alpha-nickel sulphide, 15 GPa; r2SCAN; density of states within about 0.2 eV of the Fermi energy: 0.568 states/eV per atom; mean Fermi speed: 3.679 10⁵ m/s; Drude plasma energy ħω_p averaged over directions: 4.667 eV; unscreened plasma energy in the basal plane: 3.991 eV; Drude ħω_p (c-axis component): 5.787 eV; orientation-averaged ρλ product: 10.85 10⁻¹⁶ Ω m²